Calculated properties

compound	symmetry	system	functional	remark	result
Zr2TiPdNi3As4	Pm	platinum-on-palladium substitution, substituted fraction x = 1/4	HSE06 hybrid DFT	-	calculated HOMO-LUMO gap 0.000 eV
barium nickel trioxide (BaNiO3)	P63mc	iridium-on-nickel substitution, substituted fraction x = 1/6	GAM	-	calculated HOMO-LUMO gap 0.277 eV
ScIn6GaN8	C2/m	neutral N vacancy (site 4 of 4), 32-atom cell	HSE06 hybrid DFT	-	calculated HOMO-LUMO gap 0.000 eV
In2MnZr2S6	C2/m	Cd substituting for In, 1 in 6	r2SCAN meta-GGA	not the ground state	calculated HOMO-LUMO gap 0.000 eV
tetragonal tungstia	P4/ncc	indium-on-tungsten substitution, substituted fraction x = 1/8	M08-HX	-	calculated HOMO-LUMO gap 0.000 eV
cobalt metaborate (CoB2O4)	C2/c	gallium-on-cobalt substitution, with 25% gallium	r2SCAN meta-GGA	not the ground state	calculated HOMO-LUMO gap 0.958 eV
rhombohedral barium metatitanate	-	germanium-on-oxygen substitution, substituted fraction x = 1/21	GAM	-	calculated HOMO-LUMO gap 0.780 eV
palladium tin selenide (Pd5SnSe2)	-	nickel-on-palladium substitution (10-fold site) in a sheet, substituted fraction x = 1/20	HISS	-	calculated HOMO-LUMO gap 0.000 eV
InGaPSb	P3m1	Ge substituting for Ga, 11.1% Ge	r²SCAN+SOC	-	calculated HOMO-LUMO gap 0.000 eV
K3H2GeNO3	P-1	antimony-on-germanium substitution, substituted fraction x = 1/4	DD-RSH-CAM	-	calculated HOMO-LUMO gap 3.914 eV; total magnetic moment per cell 1 Bohr magnetons; largest local spin magnetic moment μ_spin 0.258 Bohr magnetons
Ga4Al3AsSb6	Cm	In substituting for Ga (site 3 of 4), 1 in 12	r2SCAN meta-GGA	-	calculated HOMO-LUMO gap 0.000 eV
CuCoSnS4	Imma	Sb substituting for Co, 1 in 4	DD-r²SCANH	doubtful: the moment doesn't fit the electron count, so bands are partly filled on this k-mesh	calculated HOMO-LUMO gap 0.000 eV; total magnetic moment per cell 1.5 Bohr magnetons; largest local spin magnetic moment μ_spin 0.962 Bohr magnetons
In3GaAl2As6	Pm	Ge substituting for Al (site 2 of 2), 1 in 4	SOGGA11	-	calculated HOMO-LUMO gap 0.000 eV
Sc5Ir4Ga intermetallic	P4/mmm	-	HSE06 hybrid DFT	-	calculated HOMO-LUMO gap 0.000 eV
In4P2AsSb	Cm	silicon-on-arsenic substitution (site 2 of 2), substituted fraction x = 1/4	r²SCAN+D3(BJ)	-	calculated HOMO-LUMO gap 0.000 eV
Mg3Cd3S2Se4	P3m1	arsenic-on-sulfur substitution (next to 4 Mg), substituted fraction x = 1/8	DD-r²SCANH	-	calculated HOMO-LUMO gap 1.661 eV; total magnetic moment per cell 1 Bohr magnetons; largest local spin magnetic moment μ_spin 0.440 Bohr magnetons